Computed values

DFT (r2SCAN) gives ordered TiGe$_{0.25}$Si$_{0.75}$ (space group P2$_1$/m) a cell volume per atom of 15.0 Å³/atom.